Computed values

SevenNet-l3i5 (machine-learned potential) predicts that beta-SnF2 has a relative energy vs. the P41212 polymorph of 0.00 meV/atom. DFT (LDA) gives alpha-quartz SiO2 (P3221, no. 154) (remark: doubtful: it includes the strain energy of another functional's geometry) a relative energy vs. the P41212 polymorph of -7.29 meV/atom. DFT-PBE gives tetragonal GeO2 (remark: doubtful: it includes the strain energy of another functional's geometry) a relative energy vs. the P41212 polymorph of 10.98 meV/atom.